DFT results

- tetragonal Sc5RhCu4 [P4/mmm]: r²SCAN dNN(Sc–Cu) 2.79 Å, dNN(Sc–Rh) 2.79 Å